Simulation summary

DFT (PBEsol) predicts that ordered Cd0.25Hg0.25Zn0.5Te (Pm, monoclinic) (under biaxial strain of +2.4% in the (001) plane, other dimensions fixed) has an average in-plane stress (tensile positive) of 2.271 GPa.

HISS predicts that ZrFeSi (P4/nmm, tetragonal) has a softest optical mode frequency at q = 0 (negative if unstable) of 137.7 cm⁻¹.

SevenNet-l3i5 (machine-learned potential) predicts that Zn3Cu3S5Se (P1, triclinic) has a formation energy from the elements of -0.42 eV per atom.

DFT (PBEsol) gives Ca4FeNi2C5 (C2/m) (+1.5% biaxial strain in the (001) plane) (remark: not the ground state) an a-axis length of 11.15 Å, a unit-cell parameter b of 3.790 Å, a lattice constant c of 9.585 Å, a density ρ of 3.517 g/cm³, an average distance from each atom to its closest neighbor of 1.888 Å and a shortest bond length from Ca to its first coordination sphere of 2.526 Å.

HSE06 hybrid DFT predicts that Mg3P2O8 (Cmce) (+1% biaxial strain in the (001) plane) has a theoretical energy band gap of 7.01 eV.

r2SCAN+rVV10 gives ordered PbTe0.5Se0.5 (P4/mmm, tetragonal) an atomic volume of 28.6 Å^3/atom.

r2SCAN meta-GGA predicts that CdSn4S5 (I4/mmm) has an atomic volume of 24.8 Å^3/atom.

optB88-vdW gives Pb2Sn2MgSe5 (R3m, rhombohedral) (lattice fixed to that of Pb2Sn2MgS5) a density of states within about 0.2 eV of the Fermi energy of 0.025 states/eV per atom.

HSE06 hybrid DFT predicts that SiGe5N8 (Pm) (+3.6% shear strain between [001] and [010]) has an electron band mass of 0.30 m_e.

HSE06 hybrid DFT gives TaVMo (Imma, orthorhombic) (+1.2% shear deformation between [010] and [001]) a density of states within about 0.2 eV of the Fermi energy of 0.363 states/eV per atom, a strain energy per atom of 0.636 meV/atom and a stress in shear of 1.074 GPa.

r2SCAN meta-GGA gives Sb2Ga2STe5 (Cm) a mean distance between the antimony site and the 4 closest atoms of 2.943 Å.

r2SCAN+rVV10 gives Pd2CuSn (P4/mmm) an atomic volume of 15.2 Å^3/atom.

MS-B86bl gives Sn2TeO5 (P-42_1c, tetragonal) an orientationally averaged effective hole mass (harmonic average) of 4.113 m_e.

r2SCAN meta-GGA predicts that HfSn2SiO8 (Immm, orthorhombic) has an atomic volume of 11.1 Å^3/atom.

DFT (PBEsol) gives ordered Hg0.5Zn0.5S0.5Se0.5 (P2/m, monoclinic) (remark: without LO-TO splitting) a highest optical phonon frequency at Γ of 261 cm⁻¹.

DFT (PBEsol) predicts that NaCl3 (R-3m) (+1% uniaxial strain along [1-100], other dimensions held) has an average distance from each atom to its closest neighbor of 2.414 Å, a shortest bond length from Cl to its first coordination sphere of 2.275 Å and a d_max from Cl to its first coordination shell of 2.275 Å.

HSE06 hybrid DFT gives Pd8Pb2Bi (C2/m) a density of states within about 0.4 eV of the Fermi energy of 0.359 states/eV per atom.

r2SCAN meta-GGA predicts that NpPt2Ge2 (I4/mmm, tetragonal) (remark: not the ground state; doubtful: it relaxed to a cell whose proportions differ from the given one's by over 8%) has a density of states within about 0.2 eV of the Fermi energy of 0.734 states/eV per atom, a spin polarization ratio near the Fermi energy of 9.79 % and a maximum spin magnetic moment on a single atom of 3.935 μB.

SOGGA predicts that In4AlN4Sb (R3m, rhombohedral) ((0001) plane strained biaxially by +2%) has a density of states within about 0.2 eV of the Fermi energy of 0.157 states/eV per atom.

HSE06 hybrid DFT predicts that CrPt9Au2 (P4/mmm) (remark: doubtful: it includes the strain energy of another functional's geometry) has a formation energy from the elements of -0.10 eV per atom.

MS-B86bl gives HfTaTi2O8 (C2/m, monoclinic) ((001) plane strained biaxially by +4.5%) a net magnetization of 0.08 μB/atom.

r2SCAN meta-GGA predicts that RhNiZnGa (F-43m, cubic) ((110) plane strained biaxially by +1.2%) has a density of states within about 0.2 eV of the Fermi energy of 0.480 states/eV per atom, a mean carrier speed at the Fermi energy of 4.685 10⁵ m/s, a strain energy per atom of 2.880 meV/atom and an average in-plane stress (tensile positive) of 3.031 GPa.

AM05 predicts that Li8Zn (I4/mmm, tetragonal) (remark: doubtful: the k-mesh, or the interpolation on it, may be too coarse) has a density of states within about 0.2 eV of the Fermi energy of 0.415 states/eV per atom.

PBEsol+D3(BJ) predicts that C20Cl14N4 (P-1, triclinic) (under 3 GPa) has a theoretical direct band gap of 1.145 eV.